| formula | system | method | remark | result |
|---|---|---|---|---|
| a free-standing (100) film of 6 cation layers cut from non-polar orthorhombic (Pbcn) HfO2 | indexed on a 4.9 × 5.7 × 5.2 Å cell, at -1.5% biaxial strain, bare | one-shot HSE06 on r²SCAN+rVV10 orbitals and geometries | not checked against measurements; the k-mesh can miss a band edge | E_ea relative to the bulk conduction-band edge (mean of both sides) 1.98 eV |
| Pca2_1 ZrO2 (111) slab in vacuum (4 cation layers) | polar direction c, 46 Å² surface cell with 1 H⁺ attached to the negative face and 1 OH⁻ to the positive face | r²SCAN+rVV10 | not checked against measurements; sensitive to the arrangement of H; the k-mesh can miss a band edge | bulk-referenced electron affinity (positive polarization face) 2.49 eV; EA (bulk band edge, negative polar face) 2.15 eV |